Computed values

[PBEsol] rhombohedral As1 In1 S1 Sn1 [R3m, rhombohedral]: average volume per atom = 26.6 A^3/atom